ωB97X-D3(BJ) predicts that gaseous GeOBr (name: bromooxogermanium) has an ω_1 (harmonic, 3 modes in ascending order) of 140 cm-1, an ω_2 (harmonic, 3 modes in ascending order) of 291 cm-1 and an ω_3 (harmonic, 3 modes in ascending order) of 865 cm-1.

PW6B95-D3(BJ)//ωB97X-D3(BJ) gives the reactant complex of the gas-phase ligand exchange Ti(N(CH3)2)4 + AlCl3 → Ti(N(CH3)2)3Cl + Al(N(CH3)2)Cl2 (singlet) (remark: not checked against measurements) an enthalpy minus the summed enthalpies of the isolated reactants, all at 298 K of -192.6 kJ mol⁻¹.

harmonic transition-state theory on r2SCAN+rVV10//rev-vdW-DF2 gives the reaction Ir(MeCp)(cod)* → Ir(cyclo[C(CH2)CHCHCHCH])(cod)* + H* on Ir(211) (cod: 1,5-cyclooctadiene) (remark: the same calculation in rev-vdW-DF2 missed its lab check on barriers) a log10 of the forward rate constant in s⁻¹ at 200 °C of 9.3, a log10 of the forward rate constant in s⁻¹ at 300 °C of 9.9, a log10 of the forward rate constant in s⁻¹ at 400 °C of 10.4, a log10(k_rev/s⁻¹) at 300 °C, per site at unit coverages of -1.2 and a log10 of the probability of reaction per surface impingement from the gas at 300 °C of 0.0.

HSE06 hybrid DFT predicts that an N dangling bond (backed by two Si) with Se in place of the N near the interface of nitrided SiO2 on Si(001) (2.0 Å into the amorphous SiO2 from interface 2) (remark: one site in one model; shallow levels aren't counted) has a stable charge state throughout the Si band gap of 0.00 e.

r2SCAN+rVV10 gives a neutral Ca atom on Ga's site in clean GaN(0001)-(2×2) surface with Ga adatoms (1.05 nm² cell) (remark: includes a rearrangement of the surface; the dopant has lost some of that site's bonds; the polar slab has an unscreened field) a mean length of the Ca atom's bonds to the host (in an adatom's place) of 2.97 Å.

r2SCAN+rVV10 predicts that the reaction Si-H + HF → Si-F + H2 of one molecule with one Si-H bond in silicon-rich a-SiN:H ([H] = 13 at.%, cell composition Si52N56H16) (at one 1.47 Å bond picked as typical, with the attacked Si bonded to 1 H and 3 N, and the leaving H to 1 Si) (remark: this method missed its lab check on reaction energies; the glass is a bond-switching model) has an energy change on reaction (starting from the free gas and the empty glass, by-product lost to the gas phase, negative if energetically favoured) of -1.41 eV.

binary-encounter-Bethe (BEB) theory on Hartree-Fock orbitals with an ωB97M-V threshold gives gaseous SbH2(tBu) (name: (tert-butyl)dihydridoantimony) (remark: not checked against measurements) an electron-impact total ionization cross section (TICS) at 70 eV of 16.0 Å², an electron-impact total ionization cross section (TICS) at 100 eV of 15.2 Å², an electron-impact total ionization cross section (TICS) at 200 eV of 11.7 Å², an electron-impact total ionization cross section (TICS) at 500 eV of 6.66 Å² and an electron-impact total ionization cross section (TICS) at 1000 eV of 3.99 Å².

r2SCAN+rVV10 gives the reaction OH* + aniline → NHPh* + H2O on amorphous SiO2 with 4.1 OH per nm² (1.45 nm² cell) (remark: this method missed its lab check on barriers; one patch of a glass that a learned potential made; the slab has a lower form) a transition-state energy relative to the adsorbed state of 1.80 eV and a ΔETS (vs. separated reactants) of 0.67 eV.